First-principles data

monoclinic zirconium oxide (P2$_{1}$/c), technetium-for-zirconium substitution (Tc$_\text{Zr}$), charge -1, spin 1, about C1 symmetry, nucleus: Zr with 7 O at 2.05 to 2.27 Å, 3.18 Å from the atom with the most spin / HSE06 (remark: not checked against measurements) / ⁹¹Zr nuclear quadrupole coupling constant (NQCC): -19.7 MHz / EFG asymmetry parameter η: 0.39